Calculated properties

## orthorhombic LaYO3(100) with an orthorhombic YGe(010) overlayer
r2SCAN+rVV10 with HSE06 band edges results
remark: this method failed a lab check: a barrier's change between two metals on one substrate
electron barrier: 2.25 eV
hole barrier: 4.10 eV

## Cr(110) on SiO2(001) (α-cristobalite structure)
r2SCAN+rVV10 with HSE06 band edges results
electron barrier: 3.08 eV
experimental value: Cr on SiO2 (amorphous): Schottky barrier for electrons 3.27 eV (film, 298 K, photoemission)

## orthorhombic Rh2S3(010) with an orthorhombic Co2Si(001) overlayer
r2SCAN+rVV10 with HSE06 band edges results
remark: this method failed a lab check: a barrier's change between two metals on one substrate
electron barrier: 0.59 eV
hole barrier: 0.55 eV

## Er2Pt/GaAs(100) metal-semiconductor junction
r2SCAN with HSE06 band edges results
remark: this method failed its lab check; 4f levels left out
electron barrier: 0.33 eV
hole barrier: 0.89 eV

## V3Ge/Ge(111) metal-semiconductor junction
r2SCAN with HSE06 band edges results
electron barrier: 0.58 eV
hole barrier: 0.07 eV

## Fm-3m Ca(111) on P63/mmc BN(0001)
r2SCAN+rVV10 with HSE06 band edges results
remark: this method failed a lab check: a barrier's change between two metals on one substrate
electron barrier: 1.37 eV
hole barrier: 4.15 eV

## Mo2C/Cd2SeTe(001) metal-semiconductor junction
r2SCAN with HSE06 band edges results
remark: this method failed a lab check: a barrier's change between two contacts on one III–V crystal; this method failed a lab check: a barrier's change between two nitrides or other such compounds on Si or Ge
electron barrier: 0.26 eV
hole barrier: 0.84 eV

## Cr(110)/KMgF3(110)
r2SCAN+rVV10 with HSE06 band edges results
electron barrier: 3.20 eV

## I4/mmm TiH2(112) on R3c LiNbO3(11-20)
r2SCAN+rVV10 with HSE06 band edges results
remark: this method failed a lab check: a barrier's change between two metals on one substrate
electron barrier: 0.52 eV
hole barrier: 4.52 eV

## tetragonal HgCdTe2(001) [zincblende (100)] with a cubic ZrIr3(100) overlayer
r2SCAN+rVV10 with HSE06 band edges results
remark: this method failed a lab check: a barrier's change between two metals on one substrate
electron barrier: -0.26 eV
hole barrier: 0.69 eV

## Tl(0001)/KBr(110)
r2SCAN+rVV10 with HSE06 band edges results
electron barrier: 2.17 eV

## cubic SrF2(111) with a cubic LuMg(110) overlayer
r2SCAN+rVV10 with HSE06 band edges results
remark: this method failed a lab check: a barrier's change between two metals on one substrate
electron barrier: 1.88 eV
hole barrier: 7.19 eV

## IrSi/Si(100) metal-semiconductor junction, with Sn segregation
r2SCAN with HSE06 band edges results
remark: this method failed its lab check
electron barrier: 0.61 eV
hole barrier: 0.51 eV

## PdCu3/AlAs(001) metal-semiconductor junction
r2SCAN with HSE06 band edges results
remark: this method failed its lab check
electron barrier: 0.96 eV
hole barrier: 1.04 eV

## anti-Ruddlesden–Popper Ca4Bi2O(001) with a hexagonal Pt2Si3(0001) overlayer
r2SCAN+rVV10 with HSE06 band edges results
remark: this method failed a lab check: a barrier's change between two metals on one substrate
electron barrier: 0.90 eV
hole barrier: 0.02 eV

## Fm-3m HfC(100) on Fdd2 Sr3P4(110)
r2SCAN+rVV10 with HSE06 band edges results
remark: this method failed a lab check: a barrier's change between two metals on one substrate
electron barrier: 0.87 eV
hole barrier: 0.63 eV

## ZrC/β-Ga2O3(010) metal-semiconductor junction
r2SCAN with HSE06 band edges results
remark: this method failed its lab check
electron barrier: 0.23 eV
hole barrier: 3.96 eV

## GaAs covered by a-Sc2Si2O7
r2SCAN with hybrid band edges results
remark: a learned potential made the glass; this method failed its lab check
electron barrier: 2.485 eV
hole barrier: 3.744 eV

## rhombohedral LaAlO3(11-20) with a NaTl-type LiGa(110) overlayer
r2SCAN+rVV10 with HSE06 band edges results
remark: this method failed a lab check: a barrier's change between two metals on one substrate
electron barrier: 0.88 eV
hole barrier: 4.37 eV

## Pnma SrRuO3(100) on P-43m Cu3VS4(110)
r2SCAN+rVV10 with HSE06 band edges results
remark: this method failed a lab check: a barrier's change between two metals on one substrate
electron barrier: 0.96 eV
hole barrier: 1.04 eV

## β-YSF(0001) with a fluorite-type PtIn2(111) overlayer
r2SCAN+rVV10 with HSE06 band edges results
remark: this method failed a lab check: a barrier's change between two metals on one substrate
electron barrier: 1.01 eV
hole barrier: 2.53 eV

## 4H-SiC covered by a-Si0.7Ca0.3O1.7
r2SCAN with hybrid band edges results
remark: a learned potential made the glass; this method failed a lab check: barrier for electrons
electron barrier: 2.577 eV

## 1L ZrSe2 on a HfSiS electrode
r2SCAN+rVV10 with HSE06 band edges results
remark: this method failed a lab check: a barrier's change between two contacts, against spectra
electron barrier: 0.241 eV
hole barrier: 0.802 eV

## HfOs/6H-SiC(000-1) metal-semiconductor junction
r2SCAN with HSE06 band edges results
remark: this method failed its lab check
electron barrier: 2.03 eV
hole barrier: 0.88 eV